DFT results

With RPBE, we obtain for Co-for-Si substitution at the (114)[11̄0] symmetric tilt grain boundary in WSi₂ with the C11b structure (area per solute atom of 0.82 nm²) (remark: not checked against measurements; the fracture surfaces are metastable) a ΔW_sep per solute atom (Rice-Wang), solute at the most stable site of either fracture surface, negative for embrittlement of 1.56 eV.

Calculations on Ta occupying Al sites at the (211) twin boundary of θ-CuAl₂ (area per solute atom of 0.74 nm²) with RPBE (remark: not checked against measurements) yield a free-surface minus interface segregation energy per solute atom (Rice-Wang, negative = embrittling), with the solute at its as-cleaved surface site of 1.46 eV.

With RPBE, we obtain for F at the Σ17 (530)[001] symmetrical tilt grain boundary in body-centred cubic W (area per solute atom of 0.88 nm²) (remark: only its sign in r2SCAN was checked against measurements; a lower, rearranged form isn't counted) a ΔW_sep per solute atom (Rice-Wang), solute at the most stable site of either fracture surface, negative for embrittlement of -4.17 eV.

With RPBE, we obtain for substitutional Mn on the Si site at the coherent C54 TiSi₂(001)/O-terminated α-quartz SiO₂(0001) interface (one solute in every 0.59 nm², 1:1 surface cells coincident, 0.1° twist, SiO₂ lattice strained by -2.9% and -3.4%, axes ordered from a (shortest) to c (longest)) (remark: the same calculation in r2SCAN missed its lab check; an idealized interface, with no sites tried inside the SiO2; may depend strongly on the coverage; the conductor would break within itself first; the fracture surfaces are metastable; the bare oxygen-rich face may have a lower form) a change in Griffith work of interfacial separation per solute atom (Rice-Wang, negative if embrittling), solute on the TiSi₂ fracture surface of -0.14 eV.

With GGA-PBEsol, we obtain for Mn segregant at the Ta-terminated Ir(111)/WC-type TaN(0001) coincidence interface (one solute atom per 1.02 nm², with TaN strained 2.7% and 2.7% to fit a 16:13 surface-cell match at 13.9° rotation) (remark: the same calculation in r2SCAN missed its lab check; an idealized interface, with no sites tried inside the TaN; the conductor would break within itself first) a change in Griffith work of interfacial separation per solute atom (Rice-Wang, negative if embrittling), solute on the TaN fracture surface of 1.22 eV.

Calculations on Zr-segregated Cu(001)/TiN(001) coincidence interface (one solute atom per 0.83 nm², with TiN strained 1.5% and 1.5% to fit a 13:9 surface-cell match at 33.7° rotation) with r²SCAN (remark: this method missed its lab check; an idealized interface, with no sites tried inside the TiN) yield a change in Griffith work of interfacial separation per solute atom (Rice-Wang, negative if embrittling), solute on the TiN fracture surface of 3.49 eV and a shift in the work of separation per unit interface area due to segregation, for cleavage leaving the solute on TiN of 0.67 J/m2.

Calculations on Ta-for-Si substitution at the Si-terminated CoSi₂(111)/N-terminated TaN(0001) (WC-type) CSL interface (one solute atom per 0.86 nm², with TaN strained -2.2% and -2.2% to fit a 7:12 surface-cell match at 10.9° rotation) with r²SCAN (remark: this method missed its lab check; an idealized interface, with no sites tried inside the TaN; a lower structure may exist; the clean interface may be only metastable; the conductor would break within itself first; the fracture surfaces are metastable) yield a change in Griffith work of interfacial separation per solute atom (Rice-Wang, negative if embrittling), solute on the CoSi₂ fracture surface of 1.32 eV and a shift in the work of separation per unit interface area due to segregation, for cleavage leaving the solute on CoSi₂ of 0.25 J/m2.

With RPBE, we obtain for cobalt impurity at the CSL Σ3 (112)[11̄0] symmetric tilt boundary in face-centred cubic rhodium (area per solute atom of 0.71 nm²) (remark: only its sign in r2SCAN was checked against measurements) a ΔW_sep per solute atom (Rice-Wang), solute at the most stable site of either fracture surface, negative for embrittlement of -0.08 eV.

With GGA-PBEsol, we obtain for W segregant at the Ta-terminated Cu(111)/WC-type TaN(0001) coincidence interface (one solute atom per 0.66 nm², with TaN strained -0.6% and -0.6% to fit a 4:3 surface-cell match at 30° rotation) (remark: the same calculation in r2SCAN missed its lab check; an idealized interface, with no sites tried inside the TaN; the conductor would break within itself first) a change in Griffith work of interfacial separation per solute atom (Rice-Wang, negative if embrittling), solute on the TaN fracture surface of 1.18 eV.

Calculations on copper at the coincidence-lattice interface between Rh(111) and the N-terminated (0001̄) face of wurtzite-structure AlN (one solute atom per 0.75 nm², with AlN strained -0.1% and -0.1% to fit a 4:3 surface-cell match at 30° rotation) with GGA-PBEsol (remark: the same calculation in r2SCAN missed its lab check; an idealized interface, with no sites tried inside the AlN; includes a transfer of charge that parted faces wouldn't have) yield a change in Griffith work of interfacial separation per solute atom (Rice-Wang, negative if embrittling), solute on the AlN fracture surface of -0.34 eV.

With r²SCAN, we obtain for Ti in place of Al at the NiAl(110) / 3C-SiC(111) (Si-terminated) coincidence interface (one solute atom per 1.16 nm², with SiC strained 1.4% and -0.6% to fit a 10:14 surface-cell match at 10.9° rotation) (remark: this method missed its lab check; an idealized interface, with no sites tried inside the SiC; includes a transfer of charge that parted faces wouldn't have) a change in Griffith work of interfacial separation per solute atom (Rice-Wang, negative if embrittling), solute on the SiC fracture surface of 2.37 eV and a shift in the work of separation per unit interface area due to segregation, for cleavage leaving the solute on SiC of 0.33 J/m2.

Calculations on interfacial Pt in the Mo(110)/Ti-TiN(111) coincidence interface (Ti-terminated TiN) (one solute atom per 0.98 nm², with TiN strained 0.2% and -2.7% to fit a 14:13 surface-cell match at 0.8° rotation) with r²SCAN (remark: this method missed its lab check; an idealized interface, with no sites tried inside the TiN) yield a Rice-Wang ΔW_sep per solute, solute retained on the cleaved Mo surface (< 0 embrittling) of -0.28 eV and a change in ideal work of separation per area, solute remaining on the Mo surface of -0.05 J/m2.